orthorhombic Ce₃Sn₅(111) slab in #63 by r²SCAN => E_surf 0.62 J m⁻²
orthorhombic N₂ZnZr(120) slab in #33 by r²SCAN => E_surf 1.65 J m⁻²
V4Zn5 in I4/mmm, (301) surface by r²SCAN => E_surf 1.82 J m⁻²
monoclinic GeN₄Sr₄(110) slab in #15 by r²SCAN => E_surf 0.86 J m⁻²